First-principles data

Q: What does DFT-r2SCAN give for As2 Cs1 In1 Sb2 (#5)?
A: The theoretical direct gap E_g^dir is 1.41 eV.

Q: What does DFT-PBEsol give for V1 W1 (111) (#65)?
A: The work function is 4.4 eV.

Task: estimate the r2SCANh result for BaAl9Bi2Sb7Te (R3m).
Answer: volume per atom 31 Å^3/atom

Task: estimate the r2SCAN+rVV10 result for HgMo3Se6 (P-3m1).
Answer: bulk modulus 47 GPa

Task: estimate the DFT-r2SCAN result for Ga1 La1 N2 (#61).
Answer: formation energy per atom -1.0 eV per atom

Task: estimate the r2SCAN+rVV10 result for Cd4Mn5Te9 (I-4m2).
Answer: theoretical energy gap 1.9 eV

Q: What does DFT-PBEsol give for Ag3 Pd2 Zn1 (#123)?
A: The ρ(300 K) for 8 nm × 8 nm wire is 17.3 micro-ohm cm.

Task: estimate the spin-polarised G0W0 from r2SCAN (with PBEsol+U's spin-orbit coupling added) result for Al3 Cr1 O6 (#146) (start: r²SCAN).
Answer: spin–orbit-corrected G₀W₀(r²SCAN) bandgap 5.52 eV, CBM exchange splitting Δ_ex (G₀W₀/r²SCAN + SOC) 0.00 eV and energy of the lowest unoccupied d level above the conduction band minimum (G0W0 on r2SCAN, with SOC) 0.00 eV

Q: What does DFT-HSE06 give for As1 C1 Mg1 Pa1 (#129)?
A: The theoretical energy gap is 0.9 eV.

Task: estimate the DFT-r2SCAN result for As1 Ge1 O6 Y1 (#163).
Answer: maximum directional lattice thermal conductivity at room temperature from the Boltzmann transport equation with r2SCAN 16.59 W/(m·K)

Task: estimate the r2SCAN+rVV10 result for 3R-calcium disilicide (101̄1).
Answer: γ_surf 1.2 J/m²

Task: estimate the r2SCAN+rVV10 result for the (120) surface of HgZn3Te4 (Pmn21).
Answer: γ_surf 0.3 J/m²

Q: What does DFT-PBEsol give for As4 Y2 Zn1 (112) (#115)?
A: The γ_surf is 0.9 J/m².

Q: What does r2SCANh give for As6 Mg1 Se1 Si3 Zn3 (#146)?
A: The volume per atom is 22 Å^3/atom.

Q: What does r2SCAN+rVV10 give for Cs3 In1 Sb2 (#2)?
A: The volume per atom is 44 Å^3/atom.

Q: What does Meep, on r2SCAN give for Nb2 O3 Ta1 (#123)?
A: The image contrast of the mask's dense lines is 97.3 % and the mask-induced best-focus difference between two pitches is 6.5 nm.